Crystal	System	Theory	Remark	Result
otherwise H-covered Ge(001)-2×1	reaction SiH2Cl* → SiH* + HCl(g) (elimination from an adsorbed fragment; the group's Cl leaves with one of its own H atoms) at the two atoms of one dimer (Ge-SiH2Cl and Ge-H), 2.56 nm² cell	transition-state theory on rev-vdW-DF2//r2SCAN+rVV10	not checked against measurements	log10 of the rate constant of crossing the barrier in s⁻¹ (from the start of the path, 300 °C) -8.7; log10 of the rate constant of crossing the barrier in s⁻¹ (from the start of the path, 400 °C) -5.4; log10 of the rate constant of crossing the barrier in s⁻¹ (from the start of the path, 500 °C) -2.9
unpassivated clean AlN(11-20) surface	reaction Zn (adatom) + Al (top layer) → Zn (top layer) + Al (adatom) (an adatom's exchange into the top layer), periodic surface cell, 1.07 nm²	transition-state theory on ωB97M-V//r2SCAN+rVV10	not checked against measurements	log10 of the rate constant of crossing the barrier in s⁻¹ (1100 °C) 2.3; log10 of the rate constant of crossing the barrier in s⁻¹ (1350 °C) 3.9; log10 of the rate constant of crossing the barrier in s⁻¹ (1600 °C) 5.1
2×1-reconstructed clean Ge(001)	reaction Si (second layer) + Ge (top layer) → Si (top layer) + Ge (second layer) (direct exchange between the top two layers; the two bonded atoms swap places directly, with no adatom or vacancy to help), periodic surface cell, 2.56 nm²	transition-state theory on RPBE//r2SCAN+rVV10	not checked against measurements	log10 of the rate constant of crossing the barrier in s⁻¹ (300 °C) 1.2; log10 of the rate constant of crossing the barrier in s⁻¹ (400 °C) 3.1; log10 of the rate constant of crossing the barrier in s⁻¹ (500 °C) 4.4
a-InGaZnO4 with 6.9 OH/nm²	reaction O-H* + O-WF5* → (O)2WF4* + HF (later ligand exchange; following O-H* + WF6 → O-WF5* + HF; the grafted W is bonded to one O and one OH of the surface), periodic surface cell, 1.16 nm²	transition-state theory on ωB97M-V//r2SCAN+rVV10	r2SCAN+rVV10 missed its lab check on barriers; one patch of a glass that a learned potential made	log10 of the rate constant of crossing the barrier in s⁻¹ (100 °C) 0.8; log10 of the rate constant of crossing the barrier in s⁻¹ (200 °C) 3.4; log10 of the rate constant of crossing the barrier in s⁻¹ (300 °C) 5.1; log10 of the rate constant of crossing the barrier in s⁻¹ (400 °C) 6.3
adsorbate-free Ru(0001)	reaction SiMe3* → SiMe2* + Me* (further dissociation; following SiMe3(NMe2) → SiMe3* + NMe2*; the grafted Si is bonded to three Ru of the surface), periodic surface cell, 1.01 nm²	transition-state theory on RPBE//r2SCAN+rVV10	not checked against measurements	log10 of the rate constant of crossing the barrier in s⁻¹ (100 °C) 9.4; log10 of the rate constant of crossing the barrier in s⁻¹ (200 °C) 10.1; log10 of the rate constant of crossing the barrier in s⁻¹ (300 °C) 10.5; log10 of the rate constant of crossing the barrier in s⁻¹ (400 °C) 10.8
hydroxylated ZnO (wurtzite) (0001), 5.6 bridging OH/nm^2	reaction O-H* + ZnEt2 → O-ZnEt* + C2H6 (first ligand exchange), periodic surface cell, 1.08 nm²	transition-state theory on HSE06-D3(BJ)//r2SCAN+rVV10	r2SCAN+rVV10 missed its lab check on barriers; a barrierless path may exist; a higher saddle may lie on the way; the polar slab has an unscreened field	log10 of the rate constant of crossing the barrier in s⁻¹ (from an intermediate, 100 °C) -2.5; log10 of the rate constant of crossing the barrier in s⁻¹ (from an intermediate, 200 °C) 0.6; log10 of the rate constant of crossing the barrier in s⁻¹ (from an intermediate, 300 °C) 2.7; log10 of the rate constant of crossing the barrier in s⁻¹ (from an intermediate, 400 °C) 4.1
a-Si3N4 surface at coverages of 4.3 nm⁻² for NH2 and 4.3 nm⁻² for NH	etch step (*N)3Si(NH2) + HF(g) + NH3(g) → (*N)3SiF + NH3(g) + NH3(g) (HF replacing NH2, with NH3 as the proton's relay), at the Si atom initially coordinated to four N atoms at 1.72, 1.75, 1.77 and 1.77 Å, breaking the 1.72 Å bond, 1.16 nm² supercell	transition-state theory on rev-vdW-DF2//r2SCAN+rVV10	r2SCAN+rVV10 missed its lab check on barriers; a lower adsorbed state, with the proton already passed, may exist; a proton is already shared or passed in the adsorbed state; its edge-sharing tetrahedra may be unusually reactive; one patch of a glass that a learned potential made; one site of one small amorphous model; the surface is metastable, as it has a lower form	log10 of the rate constant of crossing the barrier in s⁻¹ (from the adsorbed state, 25 °C) -7.7; log10 of the rate constant of crossing the barrier in s⁻¹ (from the adsorbed state, 250 °C) 0.9; log10 of the rate constant of crossing the barrier in s⁻¹ (from the adsorbed state, 600 °C) 5.5
a-SiO2 (4.1 OH/nm²)	etch step (*O)2Si(OH)2 + H2O(g) + H2O(g) → (*O)Si(OH)3 + *OH + H2O(g) (H2O breaking the Si-O back bond, with a second H2O as the proton's relay; once the site has reacted with 1 H2O), at the Si atom initially coordinated to four O atoms at 1.61, 1.63, 1.63 and 1.63 Å, breaking the 1.63 Å bond, 1.45 nm² supercell	transition-state theory on HSE06-D3(BJ)//r2SCAN+rVV10	r2SCAN+rVV10 missed its lab check on barriers; a barrierless path may exist; one patch of a glass that a learned potential made; one site of one small amorphous model; the surface is metastable, as it has a lower form	log10 of the rate constant of crossing the barrier in s⁻¹ (from the adsorbed state, 25 °C) -13.0; log10 of the rate constant of crossing the barrier in s⁻¹ (from the adsorbed state, 250 °C) -2.1; log10 of the rate constant of crossing the barrier in s⁻¹ (from the adsorbed state, 600 °C) 3.6
Si(111) covered by 1 ML Cl (one per top Si atom)	etch step (*Si)3SiCl + H2O(g) + H2O(g) → (*Si)3Si(OH) + HCl(g) + H2O(g) (H2O replacing Cl, with a second H2O as the proton's relay), 1.15 nm^2 surface supercell	transition-state theory on rev-vdW-DF2//r2SCAN+rVV10	r2SCAN+rVV10 missed its lab check on barriers	log10 of the rate constant of crossing the barrier in s⁻¹ (from the adsorbed state, 25 °C) -4.6; log10 of the rate constant of crossing the barrier in s⁻¹ (from the adsorbed state, 250 °C) 1.6; log10 of the rate constant of crossing the barrier in s⁻¹ (from the adsorbed state, 600 °C) 4.9
hydroxylated monoclinic HfO2(-111), with 2.3 terminal OH and 2.3 bridging OH per nm²	reaction O-H* + Hf(MeCp)2Me(OMe) → O-Hf(MeCp)2(OMe)* + CH4 (first ligand exchange), 1.31 nm² cell	transition-state theory on ωB97M-V//r2SCAN+rVV10	r2SCAN+rVV10 missed its lab check on barriers; a higher saddle may lie on the way; other bonds change too	log10 of the rate constant of crossing the barrier in s⁻¹ (from the adsorbed state, 100 °C) 5.1; log10 of the rate constant of crossing the barrier in s⁻¹ (from the adsorbed state, 200 °C) 6.9; log10 of the rate constant of crossing the barrier in s⁻¹ (from the adsorbed state, 300 °C) 8.0; log10 of the rate constant of crossing the barrier in s⁻¹ (from the adsorbed state, 400 °C) 8.8
otherwise bare GaN(10-10)	reaction CH3* + H* → CH4(g) (recombinative desorption) at two bonded surface atoms (Sc-CH3 and N-H), periodic surface cell, 1.32 nm²	transition-state theory on r2SCAN+rVV10	this method missed its lab check on barriers	log10 of the rate constant of crossing the barrier in s⁻¹ (700 °C) 7.6; log10 of the rate constant of crossing the barrier in s⁻¹ (900 °C) 8.4; log10 of the rate constant of crossing the barrier in s⁻¹ (1100 °C) 9.0
adsorbate-free Cu(111)	reaction MoCl3* → MoCl2* + Cl* (further dissociation; following MoCl5 → MoCl4* + Cl* and then MoCl4* → MoCl3* + Cl*; the grafted Mo is bonded to four Cu of the surface), periodic surface cell, 0.88 nm²	transition-state theory on r2SCAN+rVV10	not checked against measurements	log10 of the rate constant of crossing the barrier in s⁻¹ (100 °C) 10.1; log10 of the rate constant of crossing the barrier in s⁻¹ (200 °C) 10.5; log10 of the rate constant of crossing the barrier in s⁻¹ (300 °C) 10.7; log10 of the rate constant of crossing the barrier in s⁻¹ (400 °C) 10.9